PBE0@PBE run on trigonal W₃MoSSe₇ (P3m1, #156), under biaxial strain of -1% in the (0001) plane finished: computed direct band gap = 2.547 eV
GW (G0W0@PBEsol) run on Y2O3 (R-3c), +1.5% biaxial strain in the (0001) plane finished: computed direct band gap = 5.715 eV; vs experiment: unstrained Y2O3 (Ia-3): band gap = 5.8 eV